Calculated properties

the gas-phase protolysis AlCl3 + HCOOH → Al(HCOO)Cl2 + HCl by r2SCAN-D4//ωB97X-D3(BJ) => heat of reaction ΔH at 298 K -55.6 kJ/mol
Σ53 (950)[001] symmetric tilt grain boundary in bcc W by DFT-r2SCAN (remark: not checked against measurements) => work of separation 5.03 J/m^2
amorphous silicon nitride with 20 at.% incorporated H (SiN:H, simulated as Si44N62H26), reaction Si-N + H2S → Si-SH + H-N of one molecule with one Si-N bond, at one 1.77 Å bond picked as typical, with the attacked Si bonded to 1 H and 3 N, and the leaving N to 3 Si at angles of 106° and 126° to the bond, at the transition state by r2SCAN+rVV10 (remark: the glass is a bond-switching model; other bonds change too; the highest of 2 saddles; a higher saddle may lie on the way) => Si···N separation of the attacked centre and the leaving atom 2.06 angstrom, Si–S_mol distance at the attacked Si 3.31 angstrom, distance between the attacking molecule's sulfur and the transferring hydrogen 1.89 angstrom, distance between the leaving-group nitrogen and the transferring hydrogen 1.12 angstrom
monoclinic HfO2 (P21/c), interstitial Mo, net spin 1 μB at charge +3 and 2 μB at charge +2, in a metastable form at charge +3 by DFT-HSE06 (remark: such values missed their lab check) => emission FWHM at 0 K for electron capture in charge state +3 0.52 eV
tetragonal Zr-Ga compound Zr2Ga (I4/mcm), r²SCAN geometry by DFT-r2SCAN => average Fermi velocity 4.16 ×10⁵ m/s
amorphous Si3N4 with 4.3 NH2 and 4.3 NH per nm², reaction [C2H3O2]* + MoO2(acac)2 → acac* + [C2H3O2]MoO2(acac) (MoO2(acac)2 = bis(acetylacetonato)dioxomolybdenum) at a full inhibitor layer of acetic acid (bound by AcOH + NH2* → C2H3O2* + NH3; 4.3 per nm²), less one molecule per cell,, 1.16 nm² cell by rev-vdW-DF2//r2SCAN+rVV10 (remark: not checked against measurements; a higher saddle may lie on the way; a structure isn't fully relaxed; crowded by its periodic images; from a constrained structure, not a true saddle; its edge-sharing tetrahedra may be unusually reactive; one patch of a glass that a learned potential made; the slab has a lower form) => barrier height measured from the adsorbed state 3.37 eV
NHN* → N2* + H* on the Mo/N-terminated β-Mo2N(001) surface by rev-vdW-DF2 (remark: this method missed its lab check) => energy barrier for the surface reaction from the adsorbed initial state 0.92 eV
gas-phase dissociative ionization e⁻ + BCl(NMe2)2 → B(NMe2)2 + Cl⁺ + 2 e⁻ by ωB97M-V//ωB97X-D3(BJ) (remark: not checked against measurements) => thermochemical reaction threshold ΔE(0 K) 18.31 eV
amorphous In-Ga-Zn oxide (In:Ga:Zn = 5:1:6), Zn atom (bonded to 4 O; 3.57 Å from the defect) at an O vacancy holding one H (charge -1; as H on metal; the missing O was bonded to 1 In, 1 Ga and 2 Zn; nearest metals Zn at 1.9 Å, Ga at 1.9 Å, In at 2.2 Å, Zn at 2.3 Å and Zn at 3.4 Å) by DFT-r2SCAN (remark: not checked against measurements; a learned potential made the glass; it may ionize in a larger cell; metals trap two of the electrons, and in HSE06 such forms are almost never as stable as charge +1; without the cell's charged background, about 0.2 eV higher per unit of positive charge; with the core hole its sign may differ) => initial-state contribution to the Zn 1s binding energy shift from the average over Zn atoms in the defect-free film 0.21 eV, initial-state ΔBE(Zn 1s) vs. the same atom without the defect -0.03 eV
MoBr adsorbed on Si-terminated Mo3Si(110) by optB88-vdW//rev-vdW-DF2 (remark: the same calculation in rev-vdW-DF2 missed its lab check) => formation energy E_f with respect to solid molybdenum and gaseous HBr and H2 -0.99 eV
adsorbate-free Si(001)-(2×1), reaction 2 Sb (top layer) → Sb2(g) + a dimer vacancy (desorption of a group V dimer) at the two atoms of one dimer (bare Sb and bare Sb), surface supercell of 2.36 nm² by rev-vdW-DF2//r2SCAN+rVV10 (remark: not checked against measurements; a spin crossing wasn't calculated; its electronic state is in doubt; no saddle was found) => forward activation energy 5.21 eV
pristine m-ZrO2(-111), ordered monolayer of the carboxylic acid C13H26O2 (R-COOH → RCOO* + H*, R = dodecyl, H* on a surface anion), 1-molecule cell, 2.25 molecules/nm² by optB88-vdW on rev-vdW-DF2 geometries (remark: this kind of calculation missed its lab check; such changes were mostly too negative) => coating-induced work function change Δφ from the vacuum level shift under flat-band conditions -0.71 eV
zinc oxide ZnO, yttrium-for-zinc substitution (YZn), [defect] = 1×10²⁰ cm⁻³, q = +1, ignoring scattering from mobile carriers by HSE06 (partly with r2SCAN force constants) + T-matrix and Boltzmann transport (remark: the same calculation in r2SCAN missed its lab check on dopants that give free carriers) => mean phonon-defect scattering rate at 1.5 THz (mass perturbation only) 0.13 ns⁻¹, mean phonon-defect scattering rate at 2 THz (mass perturbation only) 0.53 ns⁻¹, mean phonon-defect scattering rate at 3 THz (mass perturbation only) 7.7 ns⁻¹, mean phonon-defect scattering rate at 4 THz (mass perturbation only) 7.3 ns⁻¹
amorphous In-Ga-Zn oxide (In:Ga:Zn = 1:1:2), O atom (bonded to 2 Ga and 1 Zn at 1.83 to 1.93 Å), defect-free, quenched sample 5 by r2SCAN with semicore states (remark: such values missed their lab check; a learned potential made the glass) => ¹⁷O C_Q 4.75 MHz
reaction Al(CH3)2* + CuCl* → Al(CH3)2Cl* + Cu* on Cu(111) by r2SCAN+rVV10//rev-vdW-DF2 (remark: this method puts whole depositions too far uphill) => reaction energy with each species adsorbed separately -0.12 eV
reaction SiH2I2* → SiH2I* + I* on Si-terminated PtSi(011) (axes b < a < c) precovered with 6.3 Cl per nm², A = 1.58 nm² by r2SCAN+rVV10//rev-vdW-DF2 (remark: the same calculation in rev-vdW-DF2 missed its lab check on clean surfaces' barriers; the barrier may be too high, as the path starts above the reactants' lowest state; the layer rearranges into a higher form than its reference, and a lower one may exist) => apparent activation barrier, referenced to the gas-phase reactant 1.13 eV
cubic Au-Al compound AuAl2 (Fm-3m), exactly stoichiometric by r2SCAN + transition-state theory with r2SCAN vibrations (remark: this method missed its lab check on diffusion in compounds; a lower path may exist) => local Arrhenius slope −k_B ∂ln D/∂(1/T) at 300 °C for net-transport, non-tracer D of whole formula units 2.88 eV, lg(D/(cm²/s)) for net, non-tracer transport of entire formula units, T = 100 °C -39.8, lg(D/(cm²/s)) for net, non-tracer transport of entire formula units, T = 300 °C -26.2, lg(D/(cm²/s)) for net, non-tracer transport of entire formula units, T = 400 °C -22.4, pre-exponential factor of the net-transport (non-tracer) diffusion coefficient of whole formula units 0.1 cm²/s, activation volume for net-transport (non-tracer) diffusion of whole formula units 0.00 atomic volumes
the gas-phase dissociative electron attachment e⁻ + GeOCl2 → GeOCl + Cl⁻ by r2SCAN-D4//ωB97X-D3(BJ) (remark: not checked against measurements) => thermochemical reaction threshold ΔE(0 K) -0.30 eV
a-SiO2 with a surface OH coverage of 4.1 per nm², reaction [C2H5O]* + MoO2Cl2 → Cl* + [C2H5O]MoO2Cl at a full inhibitor layer of ethanol (bound by EtOH + OH* → C2H5O* + H2O; 3.4 per nm²), lateral cell area 1.45 nm², under 10 Pa of gas by transition-state theory on HSE06-D3(BJ)//r2SCAN+rVV10 (remark: not checked against measurements; an unconfirmed saddle; one patch of a glass that a learned potential made; the slab has a lower form; with estimated vibrations) => Arrhenius activation energy for reaction from the adsorbed state (400 °C) 1.18 eV, base-10 logarithm of the unimolecular rate constant from the adsorbed state in s⁻¹ at 400 °C 2.7, log10 of the backward rate constant (s⁻¹) at 400 °C 8.4, log10 of the reactive uptake coefficient at 400 °C -9.5
decomposition of *Br2 to 2 *Br over tetragonal WSi2(112) with silicon termination by rev-vdW-DF2 (remark: this method missed its lab check; no saddle, as the path falls straight to the products; a reactant or product has no intact minimum) => apparent barrier along the proposed path, referenced to the gas-phase reactant -2.48 eV
cubic hafnium nitride HfN (Fm-3m), H randomly substituted for N, concentration 24% on the nitrogen sublattice, 12.0 per 100 sites overall by DFT-PBEsol => atomic RMSD from ideal lattice sites 0.04 angstrom, largest principal strain against the perfect crystal at equal volume (in any cell, uncertain by up to 2 points) 0.2 %
GaF3(01-12) surface at a six-coordinate site, reaction Ga* + 3 F* + 3 Al(CH3)3(g) → Ga vacancy + Ga(CH3)3(g) + 3 AlF(CH3)2(g) at a top Ga atom (originally bonded to 6 F), cell area 2.01 nm² by rev-vdW-DF2//r2SCAN+rVV10 (remark: r2SCAN+rVV10 missed its lab check on which materials etch) => total reaction energy per atom removed 0.16 eV
MoO(OH)(ads) → MoO2(ads) + H(ads) on the Mo(111) surface by RPBE//rev-vdW-DF2 (remark: this method puts whole depositions too far uphill) => reaction energy with each species adsorbed separately -0.58 eV
a-InGaZnO (In:Ga:Zn = 3:1:1), O atom (bonded to 4 In; 3.62 Å from the defect) at an O vacancy (charge +2; the missing O was bonded to 2 In and 1 Ga; nearest metals Ga at 1.9 Å, In at 2.2 Å, In at 2.2 Å, In at 3.4 Å and In at 3.8 Å) by DFT-r2SCAN (remark: such values missed their lab check; a learned potential made the glass; includes a lasting rearrangement of the glass) => ¹⁷O C_Q 2.85 MHz, η_Q 0.21